Ba5Ti2N6 (P-1) / DFT-r2SCAN / rms displacement along one axis at 298 K (Ba) 0.101 Å / rms displacement along one axis at 298 K (Ti) 0.076 Å / rms displacement along one axis at 298 K (N) 0.116 Å
Tm2MgSe4 (Fd-3m, cubic) / r²SCAN+rVV10 / rms displacement along one axis at 298 K (Tm) 0.102 Å / rms displacement along one axis at 298 K (Mg) 0.109 Å / rms displacement along one axis at 298 K (Se) 0.101 Å
zirconium diselenide (P6_3mc, hexagonal) / r²SCAN+rVV10 / rms displacement along one axis at 298 K (Zr) 0.097 Å / rms displacement along one axis at 298 K (Se) 0.087 Å
cesium hexachloroplumbate(IV) (Fm-3m, cubic) / r²SCAN+rVV10 / rms displacement along one axis at 298 K (Cs) 0.163 Å / rms displacement along one axis at 298 K (Pb) 0.133 Å / rms displacement along one axis at 298 K (Cl) 0.164 Å
MgGaRhO4 (Imma, orthorhombic) / DFT-r2SCAN / rms displacement along one axis at 298 K (Mg) 0.068 Å / rms displacement along one axis at 298 K (Ga) 0.059 Å / rms displacement along one axis at 298 K (Rh) 0.050 Å / rms displacement along one axis at 298 K (O) 0.067 Å
MoFeSi (F-43m) / DFT-r2SCAN / rms displacement along one axis at 298 K (Mo) 0.050 Å / rms displacement along one axis at 298 K (Fe) 0.051 Å / rms displacement along one axis at 298 K (Si) 0.060 Å
Y3SbO3 (C2/m, monoclinic) / DFT-r2SCAN / rms displacement along one axis at 298 K (Y) 0.077 Å / rms displacement along one axis at 298 K (Sb) 0.083 Å / rms displacement along one axis at 298 K (O) 0.088 Å
K2CoS2 (Ibam, orthorhombic) / r²SCAN+rVV10 / rms displacement along one axis at 298 K (K) 0.145 Å / rms displacement along one axis at 298 K (Co) 0.117 Å / rms displacement along one axis at 298 K (S) 0.129 Å
ZrTa2N (P4/nmm, tetragonal) / DFT-r2SCAN / rms displacement along one axis at 298 K (Zr) 0.060 Å / rms displacement along one axis at 298 K (Ta) 0.061 Å / rms displacement along one axis at 298 K (N) 0.066 Å
antiperovskite Li3OBr (Pm-3m) / DFT-r2SCAN / rms displacement along one axis at 298 K (Li) 0.128 Å / rms displacement along one axis at 298 K (O) 0.087 Å / rms displacement along one axis at 298 K (Br) 0.100 Å
CaLu2O4 (Pnma) / DFT-r2SCAN / rms displacement along one axis at 298 K (Ca) 0.087 Å / rms displacement along one axis at 298 K (Lu) 0.063 Å / rms displacement along one axis at 298 K (O) 0.081 Å
MgHfN2 (Pnma, orthorhombic) / DFT-r2SCAN / rms displacement along one axis at 298 K (Mg) 0.071 Å / rms displacement along one axis at 298 K (Hf) 0.056 Å / rms displacement along one axis at 298 K (N) 0.068 Å